Computed values

r2SCAN+rVV10 predicts that the point defect P_O in Fe2O3 (R-3c) (1 in 24) has an energy of substitution of 4.58 eV.
GGA-PBEsol predicts that Y5Sn3 (P63/mcm) has a N(E) within ~0.4 eV of E_F of 0.702 states/eV per atom.
r²SCAN gives Cr3C2 (R-3c) a C33 of 421.5 GPa, a C44 of 59.87 GPa, a Poisson's ratio (Hill) of 0.384, a longitudinal sound speed in the polycrystalline material of 7.915 km/s, a v_t (polycrystal) of 3.431 km/s and an elastic-constant Debye temperature T_D of 548.7 K. Experiment gives Cr3C2 (Pnma) a Poisson's ratio of 0.28.
WC predicts that NaGaSe2 (I-42d) (remark: doubtful: it includes the strain energy of another functional's geometry) has a formation enthalpy of -0.82 eV atom⁻¹.
PET-OMat-S (machine-learned potential) gives the point defect Pt_Rh (next to 1 As, 2 Rh and 5 Sn) in Rh4Sn3As (Pm) (1 in 16) an energy of substitution of -0.15 eV.
HSE predicts that the (101) surface of rutile VO2 (P42/mnm) (7.2 Å film) (remark: doubtful: it includes the strain energy of another functional's geometry) has an E_surf of 0.89 J/m2.
HISS gives the point defect N_O (6-fold site) in Ac2O3 (P-3m1) (1 in 27) a computed largest energy gap near the Fermi level of 3.261 eV, a computed HOMO-LUMO energy gap ΔE_HL of 3.261 eV, a total magnetic moment per cell of 1 μ_B and a highest spin magnetic moment among all atomic sites of 0.879 μ_B.
HSE12 gives the neutral point defect V_Rh (next to 12 Rh) in MoRh7 (Fm-3m) (32-atom cell) a N(E) within ~0.4 eV of E_F of 0.636 states/eV per atom.
HSE predicts that TaNbN(11-20) (P-3m1) (9.3 Å film) has a computed band gap E_g of 0.00 eV.
HSEsol gives TiMoReS6 (Cm) a computed band gap E_g of 0.00 eV.
rVV10 predicts that PbAt2 (P6_3mc) has a reciprocal of the direction-averaged inverse hole effective mass of 0.387 mₑ, an arithmetic mean of the Voigt and Reuss shear moduli of 7.14 GPa, a Young's modulus E in the Hill approximation of 18.82 GPa, a C11 of 25.92 GPa and a C12 of 12.79 GPa.
GGA-PBEsol gives Pt4Pd4Bi(100) (I4/mmm) (4.2 Å film) an E_surf of 1.98 J/m2.
r²SCAN predicts that Te substituting for Se (site 1 of 2) in Pb4SSe3 (Cmmm) (1 in 12) has a unit-cell parameter a of 8.698 Å, a unit-cell parameter b of 12.31 Å, a c lattice constant of 4.350 Å, a mean dopant–neighbour distance over the 6 closest atoms of 3.164 Å and a change in cell volume per atom of 1.167 %.
WC gives the (100) surface of SrIn5 (Cmmm) (9.4 Å film) (remark: doubtful: it includes the strain energy of another functional's geometry) an E_surf of 0.64 J/m2.
r²SCAN predicts that the neutral point defect V_O in CsC2O2 (C2/m) (40-atom cell, from the pure elements) has an E_form of 4.35 eV.
GGA-PBEsol gives Fe2RhAu(100) (I4/mmm) (3.8 Å film) a N(E) within ~0.2 eV of E_F of 1.050 states/eV per atom, a near-E_F spin polarization of -47.01 % and a highest spin magnetic moment among all atomic sites of 2.956 μ_B.
HSE predicts that MnGe4Se5 (I4) has a computed band gap E_g of 0.57 eV.
optB88-vdW predicts that the point defect As_Te in AgCu2SbTe4 (I-42m) (1 in 20) (remark: doubtful: it includes the strain energy of another functional's geometry) has an energy of substitution of 0.45 eV.
r²SCAN gives HfCoNiGa(110) (F-43m) (8.5 Å film) a workfunction of 4.23 eV.
r²SCAN gives the neutral point defect V_Co in TaCo2Al5 (I4/mmm) (40-atom cell, from the pure elements) an E_form of 1.29 eV.
HISS gives a freestanding sheet of PdSeO3 (C2/m) (2 layers) an ionisation energy of 6.92 eV.
HLE17 gives Ti2Mo3S10 (Cm) a N(E) within ~0.4 eV of E_F of 0.320 states/eV per atom.
HISS predicts that ordered Mg0.5Cd0.5S(100) (P-4m2) (14.2 Å film) has a computed band gap E_g of 3.58 eV.
r2SCAN+rVV10 gives O substituting for C (site 1 of 2) in Nb2TiC3 (C2/m) (1 in 18) an energy of substitution of -3.53 eV.
HSE gives Cs3PtO4(100) (I4/mmm) (10.1 Å film) a computed band gap E_g of 0.00 eV.
r²SCAN predicts that the point defect Fe_Rh in Ir2Rh (Immm) (1 in 9) (remark: doubtful) has a total magnetic moment per cell of 2.487 μ_B.
mTASK predicts that OsSbTe(110) (P2_1/c) (8.9 Å film) has a computed band gap E_g of 0.00 eV.
DSH predicts that the point defect Se_O (site 1 of 2) in Rh2O3(II)-type Al2O3 (1 in 24) has a computed largest energy gap near the Fermi level of 6.622 eV and a computed HOMO-LUMO energy gap ΔE_HL of 6.622 eV. Experiment gives undoped Al2O3 (α, R-3c) a band gap of 8.8 eV (direct).
PET-OMat-S (machine-learned potential) gives the neutral point defect N_C in Nb3CN2 (Cmc2_1) (24-atom cell, from the pure elements) an E_form of -1.16 eV.
r²SCAN gives AgInTe2(010) (Pna2_1) (13.6 Å film) a computed lowest direct bandgap of 1.226 eV. In the lab, bulk AgInTe2 (I-42d) shows a smallest direct gap of 1.12 eV (300 K, absorption).
GGA-PBEsol gives the point defect Li_Mo in TaMoN (P4/nmm) (1 in 8) a N(E) within ~0.4 eV of E_F of 0.359 states/eV per atom.
GGA-PBEsol predicts that MgCdO2 (Pmmn) has a computed lowest direct bandgap of 1.638 eV.